First-principles data

1. reaction TiCpCl3* + Si* → TiCpCl2* + SiCl* on Si-terminated C54-TiSi2(111) precovered with 8.8 Si per nm², lateral cell area: 1.82 nm²: rev-vdW-DF2 (remark: the saddle has no imaginary mode on a rigid slab; the surface itself rearranges; the search may have missed a lower arrangement of the layer) Ti-Cl bond length in the transition state (breaking bond) 2.56 Å, forming Cl-Si bond distance at the TS 2.33 Å, net Bader charge of the adsorbate at the transition state -0.33 e, zero-point energy correction to the forward activation energy -0.01 eV
2. Al(CH<sub>3</sub>)<sub>2</sub>Cl* + Ti(CH<sub>3</sub>)Cl<sub>3</sub>* → Al(CH<sub>3</sub>)<sub>2</sub>Cl<sub>2</sub>* + Ti(CH<sub>3</sub>)Cl<sub>2</sub>* on Al<sub>3</sub>Ti(110) (Al termination): rev-vdW-DF2 (remark: further bonds break past the saddle) Ti-Cl bond length in the transition state (breaking bond) 3.42 Å, forming Al-Cl bond distance at the TS 2.79 Å, magnitude of the imaginary vibrational wavenumber at the saddle point, slab kept rigid 71 cm^-1, net Bader charge of the adsorbate at the transition state -2.65 e, zero-point energy correction to the forward activation energy -0.01 eV